First-principles data

- ordered Sn0.75Ge0.25S0.25Se1.75 (space group Cm, No. 8), 2D sheet, 2 layers: rVV10 cleavage energy 0.4 J/m2
- HfTaSe2Te2 (space group Cm, No. 8), 2D sheet, 2 layers: r²SCAN+D3(BJ) cleavage energy 0.4 J/m2